## Sr2HfPbO6 [#146]
LDA results
average volume per atom: 13.7 Å^3/atom

## Ir6ZnAl5 [Cmmm]
PBEsol results
average volume per atom: 13.4 Å^3/atom

## Ni5CuAl4 [#123]
BEEF-vdW results
average volume per atom: 12.1 Å^3/atom

## SrRuAl2 [#63]
r2SCAN results
average volume per atom: 22.2 Å^3/atom

## NbPtS3Se [#156]
rVV10 results
average volume per atom: 20.6 Å^3/atom

## Ir3Co4Ni [#99]
optPBE-vdW results
average volume per atom: 12.4 Å^3/atom

## In7N3P3As [Imm2]
PET-OMAD-S (machine-learned potential) results
average volume per atom: 21.0 Å^3/atom

## MgGaSiN3 [#9], +2% biaxial strain in the (001) plane
SevenNet-l3i5 (machine-learned potential) results
average volume per atom: 11.5 Å^3/atom

## NiAg2Cu4 [R3m], at 15 GPa
PET-OMat-S (machine-learned potential) results
average volume per atom: 12.3 Å^3/atom

## Mn4FeRu3Ni4Ga4 [P-43m], +1.5% uniaxial strain along [111]
r2SCAN results
average volume per atom: 12.6 Å^3/atom

## Ca2BiNbO6 [#12]
SevenNet-0 (machine-learned potential) results
average volume per atom: 14.4 Å^3/atom

## MgV4Co5 [#123]
MACE-MPA-0 (machine-learned potential) results
average volume per atom: 12.3 Å^3/atom

## HfZrS2Se2 [#156]
rVV10 results
average volume per atom: 24.4 Å^3/atom

## KTlBa2Br6 [#146]
r2SCAN results
average volume per atom: 42.8 Å^3/atom

## Mn4CoNi3 [#42]
MEAM (force field) results
average volume per atom: 11.7 Å^3/atom

## layered perovskite Sr2MoO4 [I4/mmm]
PBEsol results
average volume per atom: 13.7 Å^3/atom